Q: What does r2SCAN meta-GGA give for the (102) surface of Ba2SrO3 (Fddd) (ending in half a plane of Ba2O2 over BaSrO2)?
A: The energy separation of unfilled surface states below the conduction-band bottom is 0.22 eV and the direction-averaged surface stress (tensile positive) is 0.8 N/m.